1. olivine-type CaMnGeO₄: r²SCAN+U net magnetization per magnetic atom after relaxation of the spin directions 0.00 Bohr magnetons